Simulation summary

Formula, Space group, System, Method, Remark, Result, expt.
Sc6InSnC2, "Fm-3m, #225", -, vdW-DF2, -, average volume per atom 19.7 Å³/atom, -
magnesium silicide (Mg2Si), "Fm-3m, #225", -1.5% axial strain in the [001] direction, HSE06, "doubtful: the step to a band edge, which was taken from another method's bands, may not hold here", computed energy band gap 0.47 eV, "unstrained Mg2Si (antifluorite, Fm-3m): band gap = 0.78 eV"